amorphous Ga-Zn oxide (Ga:Zn = 1:2), Zn atom (bonded to 4 O; 3.13 Å from the defect) at an O vacancy holding one H (charge -1; as H on metal; the missing O was bonded to 1 Ga and 3 Zn; nearest metals Ga at 1.8 Å, Zn at 2.1 Å, Zn at 2.2 Å, Zn at 2.8 Å and Zn at 3.2 Å) / HSE06 on r²SCAN geometries (remark: such values missed their lab check; a learned potential made the glass; metals trap two of the electrons, and in HSE06 such forms are almost never as stable as charge +1; the sign means little, as η is near 1) / quadrupole coupling C_Q of ⁶⁷Zn: -19.0 MHz
boron phosphide [F-43m], substitutional C solute on the P site at a coherent (111) twin boundary, a rotation twin, charge -1, relative to its site in the bulk on the polar fault's lower-energy side / HSE06 on r²SCAN geometries (VASP) (remark: not checked against measurements; uncertain by about 0.005 eV from the potential step across the fault) / site energy (1.0 Å from the fault's middle towards the cation face, in hexagonal stacking): 0.072 eV / site energy (1.6 Å from the fault's middle towards the anion face, in cubic stacking): 0.042 eV / site energy (3.6 Å from the fault's middle towards the cation face, in cubic stacking): 0.006 eV
cubic Y2O3 [Ia-3], Hf on Y's site next to a vacancy of O, charge +1, on the Y site with 6 O at 2.25 to 2.33 Å / r2SCAN (remark: such values missed their lab check) / initial-state O 1s binding-energy shift from the perfect crystal (one atom 3.6 Å from the defect's centre, the higher in value of 2 sorts there): 0.30 eV / initial-state O 1s binding-energy shift from the perfect crystal (one atom 3.8 Å from the defect's centre): 0.26 eV / initial-state O 1s binding-energy shift from the perfect crystal (one atom 4.6 Å from the defect's centre): 0.19 eV
the reaction Ni(CH2CHCH2)(Cp)* → Ni(cyclo[CCHCHCHCH])(CH2CHCH2)* + H* on Si-terminated NiSi2(111) precovered with 15.6 Ni per nm², 1.15 nm² cell / rev-vdW-DF2 / C-H distance in the transition state (breaking bond): 2.11 Å / magnitude of the transition state's imaginary frequency (rigid slab): 132 cm-1 / net Bader charge on the adsorbate in the transition state: -0.76 e / zero-point correction to the forward barrier: -0.14 eV
HfN/o-ZrO2/HfN stack in short circuit ((001)-oriented Pca2_1 film, N-terminated (111) electrodes), 8 cation planes thick, rock-salt HfN strained to fit the film, abrupt single-domain model, polarization counted from cubic fluorite / RPBE on r²SCAN+rVV10 geometries (remark: the same calculation in HSE06 missed its lab check; an electrode reconstructed) / electron barrier (interface that the polarization points away from): 1.72 eV / electron barrier (interface that the polarization points toward): 1.88 eV / hole barrier (interface that the polarization points away from): 2.23 eV / hole barrier (interface that the polarization points toward): 2.07 eV
amorphous InGaZnO4 (cooled at 3 K/ps), Zn atom (bonded to 4 O at 1.95 to 2.13 Å), defect-free, quenched sample 6 / LAK on r²SCAN geometries (remark: such values missed their lab check; a learned potential made the glass) / quadrupole coupling C_Q of ⁶⁷Zn: -18.9 MHz
reaction Ir(cod)(Cp)* → Ir(cyclo[CCH2CH2CHCHCH2CH2CH])(Cp)* + H* on Ir(211) precovered with 7.7 O per nm², 1.82 nm² cell, cod: 1,5-cyclooctadiene / harmonic transition-state theory on RPBE//rev-vdW-DF2 (remark: the barrier may be too high, as the path starts above the reactants' lowest state; the barrier may be too low, as DFT didn't follow the whole path; DFT didn't follow the whole path; may be too fast, as any rise to the separated fragments isn't counted) / log10 of the forward rate constant in s⁻¹ (200 °C): -8.2 / log10 of the forward rate constant in s⁻¹ (300 °C): -4.6 / log10 of the forward rate constant in s⁻¹ (400 °C): -2.0
bare Al(111), surface Al atom (bonded to 6 Al, and to C of the adsorbate; 0.6 Å above the adsorbate-free surface's top heavy atom; one of 2 alike) beside the adsorbed product of the step AlMe2* → AlMe* + Me* (earlier: AlMe3 monomer dissociates at its bond to Me), coverage 0.91 per nm² / PBEsol ΔSCF on r²SCAN+rVV10 geometries (remark: its lab check passed, but had no case like this; the product may have lower forms) / core-level Al 2p3/2 binding energy (from the Fermi level, calibrated to one measured line): 72.66 eV / core-level Al 2p3/2 binding-energy shift (relative to the substrate's own line): 0.02 eV
cubic BAs [F-43m], As on B's site next to a vacancy of B, in its lowest form at each charge / HSE06 (remark: not checked against measurements) / change in formation energy at a hydrostatic volume change of -1.5% (charge -1, Fermi level at the valence band top): 165 meV / change in formation energy at a hydrostatic volume change of +1.5% (charge -1, Fermi level at the valence band top): -170 meV / change in formation energy at -2% biaxial strain in the (001) plane in the most favourable orientation (charge -1, Fermi level at the valence band top): 175 meV / change in formation energy at +2% biaxial strain in the (001) plane in the most favourable orientation (charge -1, Fermi level at the valence band top): -594 meV / change in formation energy at -1% strain under uniaxial stress along [110] in the most favourable orientation (charge -1, Fermi level at the valence band top): -16 meV / change in formation energy at +1% strain under uniaxial stress along [110] in the most favourable orientation (charge -1, Fermi level at the valence band top): -172 meV
Zr(NEtMe)4 adsorbed on chlorinated rutile TiO2(110), with 2.6 terminal Cl and 2.6 bridging Cl per nm², coverage 0.44 per nm², intact / r²SCAN+rVV10 (remark: the gap nearly closes, so it's sensitive to the cell and method) / net Bader charge on the adsorbate: 0.92 e / vacuum level shift on adsorption: -1.32 eV / magnitude of the adsorbate's Hirshfeld spin moment: 0.94 μB
clean (10-10) surface of AlN, O atom (in C5H2F5O2; bonded to C, and to Al of the surface; accepting an H bond from O) of reacted hexafluoroacetylacetone (enol) (split into C5H2F5O2 (on Al and N) and F (on Al)), coverage 1.08 per nm² / r²SCAN ΔSCF on r²SCAN+rVV10 geometries (remark: not checked against measurements; other products may be lower) / core-level O 1s binding-energy shift (relative to O bonded to C in gaseous Hhfac): -2.05 eV / initial-state part of the O 1s shift (relative to O bonded to C in gaseous Hhfac): -0.88 eV / final-state (screening) part of the O 1s shift (relative to O bonded to C in gaseous Hhfac): -1.17 eV
magnesium oxide [Fm-3m], N at the O position next to B at the Mg position, charge +1, spin 1/2, about Cs symmetry / r²SCAN on HSE06 geometries (remark: this charge is never the stable one) / net spin on all the B atoms: -0.01 electrons / net spin on all the Mg atoms: 0.03 electrons / net spin on all the N atoms: 0.71 electrons / net spin on all the O atoms: 0.28 electrons
bilayer of GaSe-type Ga2SSe (S-Ga-Ga-Se from the bottom) on GaSe-type Ga2SSe (Se-Ga-Ga-S from the bottom) sliding from AbbA BaaB to AbbA CbbC stacking, sites lettered from the bottom, anions in capitals / LDA (remark: not checked against measurements) / lattice constant (fixed at the lone layer's): 3.620 Å / sliding barrier (out of AbbA CbbC stacking): 16.00 meV per unit cell / sliding barrier per area (out of AbbA CbbC stacking): 1.409 meV/Å² / sliding barrier (out of AbbA BaaB stacking): 14.51 meV per unit cell / peak interlayer shear stress (out of AbbA CbbC stacking): 364 MPa
Co(CO)3(NO)* → Co(CO)3* + NO* on the (100) face of CoSi, Co/Si-terminated, with 4.3 I nm⁻² preadsorbed, 1.17 nm² cell / rev-vdW-DF2 / Co-N distance in the transition state (breaking bond): 2.50 Å / magnitude of the transition state's imaginary frequency (rigid slab): 94 cm-1 / net Bader charge on the adsorbate in the transition state: -0.43 e / zero-point correction to the forward barrier: 0.00 eV
pristine molybdenum (110) surface, one impact of a neutral 50 eV Ar atom, incident along the normal, aimed at a point 0.1 Å from the middle of the widest gap between the top atoms, on a line that passes 1.56 Å from Mo at the top and 1.72 Å from Mo at the top, slab at 0 K, depths below the host's highest atom, negative above it / r²SCAN molecular dynamics (remark: one trajectory, not a mean) / kinetic energy of the projectile (at 209 fs): 3.06 eV
the gas-phase insertion IrH(CO)4 + SiCl2 → Ir(SiHCl2)(CO)4 / ωB97X-D3(BJ) / Ir-H distance (reacting bond in the first reactant): 1.62 Å / Ir-H Mayer bond order (reacting bond in the first reactant): 0.76 / Hirshfeld charge on the Ir in the first reactant: -0.02 e
diffusion of the interstitial O along the coincidence interface of NiAl(110) with Ta-terminated WC-type TaN(0001), matched at 13:20 surface cells, rotated by 16.1°, TaN strained by 1.5% and -0.6% / PBEsol (remark: the same calculation in r2SCAN missed its lab check; an idealized interface) / migration barrier (along [001]): 1.90 eV / migration barrier (along [1-10]): 1.90 eV / migration barrier in the easiest direction minus the bulk's: 1.75 eV / migration barrier in the easiest direction minus the bulk's, plus the segregation energy: -0.73 eV
amorphous In-Ga-O with In:Ga = 1:5, O atom (bonded to 3 Ga; 1.96 Å from the defect) at interstitial H (charge +1; as a hydroxyl; nearest metals Ga at 2.4 Å, Ga at 2.5 Å, Ga at 2.6 Å, Ga at 2.8 Å and Ga at 3.1 Å) / LAK on r²SCAN geometries (remark: such values missed their lab check; a learned potential made the glass; includes a lasting rearrangement of the glass) / quadrupole coupling C_Q of ¹⁷O: 5.10 MHz
α-cristobalite SiO2(101) with 4.9 Q³ silanols/nm², O atom (in C6H18N3O3Zr; bonded to 2 O; accepting an H bond from O) of the adsorbed product of the step O-Zr(NMe2)3* + O3 → O-Zr(NMe2)2(NMeCH2-OOOH)* (earlier: Zr(NMe2)4 binds at O-H and loses NMe2 as HNMe2), coverage 0.61 per nm² / r²SCAN ΔSCF on r²SCAN+rVV10 geometries (remark: not checked against measurements; the product may have lower forms) / initial-state part of the O 1s shift (relative to O bonded to 2 O in gaseous O3): -4.28 eV
clean (100) surface of TiN, O atom (bonded to C and Si, and to Ti of the surface; O-C 1.42 Å, O-Si 1.71 Å, O-surface Ti 2.27 Å) of intact adsorbed Si(nPr)(OMe)3, coverage 0.56 per nm² / r²SCAN ΔSCF on r²SCAN+rVV10 geometries (remark: its lab check passed, but had no case like this; the hole is probably overscreened in this small cell) / core-level O 1s binding energy (from the Fermi level, calibrated to one measured line): 533.58 eV
vanadium nitride [P-6m2], vacancy-assisted Pd migration, on V's site, paired with a vacancy of V / PBEsol on r²SCAN geometries (remark: the same calculation in r2SCAN missed its lab check; a structure wasn't relaxed in its final electronic state) / activation energy of diffusion at a fixed vacancy concentration: 2.43 eV
fluorinated monoclinic HfO2(001), with 7.6 bridging F per nm², F atom (bonded to Mo; F-Mo 1.83 Å) of intact adsorbed MoF6, coverage 0.95 per nm² / HSE06 ΔSCF on r²SCAN+rVV10 geometries (remark: its lab check passed, but had no case like this; one of several forms of this termination; the surface is metastable, as it has a lower form; partly dissociated, with a bond stretched by over 18%; at best metastable, as a reacted form is lower; less sure, as electrons probably drifted into a level that the hole pulls down) / core-level F 1s binding energy (from the vacuum level of the adsorbate-free surface, calibrated to one measured line): 691.17 eV
prereaction complex for the ligand exchange ZrH2F2(g) + AlH3(g) → ZrH3F(g) + AlH2F(g), singlet / r²SCAN-D4//ωB97X-D3(BJ) (remark: not checked against measurements) / enthalpy at 298 K relative to the separated reactants: -170.5 kJ/mol
N_O + H near the interface of amorphous SiO2 on amorphous InGaZnO4, 1.3 Å into the amorphous InGaZnO4 from interface 1 / HSE06 (remark: one site in one model; includes a wider rearrangement of the stack; an unsure charge correction; the passivant doesn't stay bonded at the defect; not checked against measurements) / binding energy (positive if bound) relative to a free H atom (charge +5 before and after): 3.21 eV / binding energy (positive if bound) relative to a free H atom (charge +4 before and after): 3.11 eV / binding energy (positive if bound) relative to a free H atom (Fermi level at the VBM of amorphous InGaZnO4): 5.72 eV / binding energy (positive if bound) relative to a free H atom (Fermi level at mid-gap of amorphous InGaZnO4): 4.41 eV
Si3Ge (P-4m2) with In on 0.521% of the Si sites (1.9×10²⁰ cm⁻³), ordered alloy, periodic array of neutral dopants, site beside 2 Si and 2 Ge, at the undoped r2SCAN lattice, site symmetry mm2, no spin-orbit coupling / TASK on r²SCAN geometries (remark: the same calculation in HSE06 missed its lab check; another form is close in energy, and other methods may prefer it) / optical effective mass along c (undoped host with as many holes in rigid bands): 0.283 m_e / optical effective mass perpendicular to c (undoped host with as many holes in rigid bands): 0.288 m_e
SiH3(NiPr2) adsorbed on freestanding monolayer h-BN, coverage 0.74 per nm², intact / ωB97M-V//r²SCAN+rVV10 (remark: not checked against measurements) / adsorption energy (negative if bound): -0.62 eV
α-germanium, substitutional Tc, in its lowest form at each charge / HSE06 / relaxation volume (charge 0): -0.5 Å³ / slope of the formation energy with tensile biaxial strain in the (001) plane (charge 0, minimum over orientations): -2 meV/% / slope of the formation energy with tensile biaxial strain in the (001) plane (charge 0, maximum over orientations): 13 meV/% / slope of the formation energy with tensile strain under uniaxial stress along [110] (charge 0, minimum over orientations): -1 meV/% / slope of the formation energy with tensile strain under uniaxial stress along [110] (charge 0, maximum over orientations): 6 meV/%
amorphous InGaZnO_x (In/Ga/Zn molar ratio 2/3/1), O atom (bonded to 2 In and 1 Ga at 1.83 to 2.18 Å), defect-free, quenched sample 5 / r²SCAN with semicore states (remark: such values missed their lab check; a learned potential made the glass) / quadrupole coupling C_Q of ¹⁷O: 4.13 MHz
intact Al-O bond near the Al2O3/4H-SiC interface on the (0001) face, 1.3 Å into the amorphous Al2O3 from interface 1, the Si face, (0001), of 4H-SiC against Al2O3, total charge 0, reaction: among the atoms of Al-O + HF, a step that breaks O-H and forms O-H / r2SCAN (remark: one path at one site in one model; a more direct path may be much lower; not checked against measurements) / energy of the transition state relative to the neutral site alone and HF in the gas: 0.18 eV
unpassivated clean InAs(110) surface, reaction N (adatom) + As (top layer) → N (top layer) + As (adatom) (incorporation of an adatom), 1.57 nm² cell / r²SCAN+rVV10 / Bader charge of the N atom (as an adatom): -1.12 e
sinoite (disilicon dinitride oxide), Fe at the Si position, net spin 3 μB at charge +1 and 4 μB at charge 0 / DD-r²SCAN (remark: the spin is unsure) / mass-weighted displacement ΔQ between the charge states (+1/0): 1.19 amu^½ Å / largest displacement of an atom between the charge states (+1/0): 0.11 Å
AbC AcB-stacked antiparallel heterobilayer of MgCl2 on HfS2, sites lettered from the bottom, anions in capitals, strained to a common lattice / LDA (remark: not checked against measurements) / interlayer spacing between the facing atomic planes: 2.930 Å / electrostatic potential step (vacuum above minus below): 117.2 mV / interlayer shear mode of rigid layers: 19.6 cm-1 / interlayer breathing mode of rigid layers: 39.9 cm-1